Calculated properties

* GaAs, Zn-on-Ga substitution complexed with an O-on-As substitution, charge 0, atom: As with 1 Zn at 2.38 Å and 3 Ga at 2.43 to 2.45 Å, 2.4 Å from the defect: r2SCAN ΔSCF (remark: such values missed their lab check; one k-point can split like atoms by about 0.3 eV) As 3d binding energy shift with respect to the pristine bulk -0.22 eV, initial-state contribution to the As 3d core-level shift relative to the perfect crystal -0.25 eV, final-state term of the As 3d CLS (referenced to the defect-free bulk) 0.03 eV